Computed values

harmonic transition-state theory on optB88-vdW//rev-vdW-DF2 predicts that the reaction RuO3* → RuO2* + O* on Ru(0001) precovered with 5.9 N per nm² (1.02 nm² cell) (remark: the same calculation in rev-vdW-DF2 missed its lab check on clean surfaces' barriers) has a log10 of the rate constant of the forward reaction in s⁻¹ at 200 °C of 10.9, a log10 of the rate constant of the forward reaction in s⁻¹ at 300 °C of 11.3, a log10 of the rate constant of the forward reaction in s⁻¹ at 400 °C of 11.5 and a log10 of the reverse rate constant in s⁻¹ at 300 °C, per site at unit coverages of 7.8.
harmonic transition-state theory on r2SCAN+rVV10//rev-vdW-DF2 gives the reaction Al(CH3)Cl2* → AlCl2* + CH3* on Mo(111) (remark: the same calculation in rev-vdW-DF2 missed its lab check on barriers) a log10 of the rate constant of the forward reaction in s⁻¹ at 200 °C of 6.6, a log10 of the rate constant of the forward reaction in s⁻¹ at 300 °C of 7.6, a log10 of the rate constant of the forward reaction in s⁻¹ at 400 °C of 8.3, a log10 of the reverse rate constant in s⁻¹ at 300 °C, per site at unit coverages of 8.3 and a log10 of the reactive uptake coefficient per gas-surface collision at T = 300 °C of 0.0.
harmonic transition-state theory on r2SCAN+rVV10//rev-vdW-DF2 gives RhCl3(a) → RhCl2(a) + Cl(a) on the Rh(211) facet (remark: the same calculation in rev-vdW-DF2 missed its lab check on barriers; it probably has a faster way to split; the slab's lower magnetic state isn't used) a log10 of the rate constant of the forward reaction in s⁻¹ at 200 °C of 12.2, a log10 of the rate constant of the forward reaction in s⁻¹ at 300 °C of 12.3, a log10 of the rate constant of the forward reaction in s⁻¹ at 400 °C of 12.3, a log10 of the reverse rate constant in s⁻¹ at 300 °C, per site at unit coverages of 8.1 and a log10 of the reactive uptake coefficient per gas-surface collision at T = 300 °C of 0.0.